| Formula | Symmetry | System | Functional | Density of states within about 0.2 eV of the Fermi level [states/eV per atom] |
|---|---|---|---|---|
| tetragonal Sr2NbZrO6 | P4/mmm | external pressure of 15 GPa | AM05 | 0.186 |
| cubic SnSiS4 | F-43m | - | PBE | 1.112 |